Computed values

GaN(11-20) surface without adsorbates, neutral Be atom on Ga's site, surface supercell of 1.14 nm²
functional: r2SCAN+rVV10
Bader charge of Be in the top atomic layer: 1.73 e
QTAIM charge of the Be atom in the second atomic layer: 1.73 e
Bader atomic charge of Be in layer 3: 1.73 e
Bader charge of the Be atom in the fourth atomic layer: 1.73 e
Bader atomic charge of Be in the fifth atomic layer from the surface: 1.73 e

ordered AlSb0.75As0.25 (P-43m, #215), Be dopant on an Al site (BeAl), alloy with an ordered atomic arrangement
functional: r2SCAN+rVV10
Q_Bader(Be), q = -1: 1.51 e